r²SCAN+rVV10//rev-vdW-DF2 gives cyclo[C(CH2CH2)CHCHCHCH] adsorbed on Ru(10-11) (remark: the same calculation in rev-vdW-DF2 missed its lab check) a formation energy relative to CH$_4$(g) and H$_2$(g) of 5.20 eV.